Simulation summary

Task: estimate the ωB97M-V//ωB97X-D3(BJ) result for dissociative electron ionisation of isolated ZrCl2(NH2) (products: ZrCl2, NH2⁺, 2 e⁻) (remark: not checked against measurements).
Answer: 0 K thermochemical threshold energy 15.67 eV

Q: What does B2GP-PLYP-D3(BJ)//ωB97X-D3(BJ) give for the Br⁻ + ZrCl2Br⁺ ion-pair channel of gas-phase ZrCl2Br2 under electron impact (remark: not checked against measurements)?
A: The 0 K thermochemical threshold energy is 8.83 eV.

Q: What does ωB97M-V//ωB97X-D3(BJ) give for the fragmentation of gaseous B(SH) into B⁻ and SH upon electron attachment (remark: not checked against measurements)?
A: The 0 K thermochemical threshold energy is 3.86 eV.

Q: What does r2SCAN-D4//ωB97X-D3(BJ) give for the ionizing collision of an electron with a free CuCl(PF3) molecule producing Cu(PF3) + Cl⁺ + 2e (remark: not checked against measurements)?
A: The 0 K thermochemical threshold energy is 18.09 eV.